{"compound": "tetragonal Ca4 Pd3 Rh1", "space_group": "P4/mmm", "method": "r²SCAN", "Rh 4d orbital occupancy per atom": 9.0, "occupied Rh 4d band center relative to the Fermi level [eV]": -1.52, "Pd 4d orbital occupancy per atom": 9.7, "occupied Pd 4d band center relative to the Fermi level [eV]": -2.69}
{"compound": "trigonal Ga2 Ni3 Ti1", "space_group": "P-3m1", "method": "r²SCAN", "average Bader volume per Ti atom [Å3]": 9.3, "average Bader volume per Ni atom [Å3]": 13.0, "average Bader volume per Ga atom [Å3]": 12.6}